We ran PBEsol on a 2D sheet of HfS2 (uniaxial strain ε_xx = +2%, x ∥ shortest lattice vector) and found that its ionization potential is 6.29 eV.
We ran r²SCAN on PtK2F6 (P-3m1) (remark: doubtful) and found that its hole mass (harmonic mean over directions) is 4.695 m_e.
We ran r²SCAN0 on AlSc2N3 (I4/mmm) and found that its calculated smallest direct gap is 2.540 eV.
When AuSbZr2O6 (P4/mmm) is calculated with PBE, the formation energy is -1.95 eV per atom.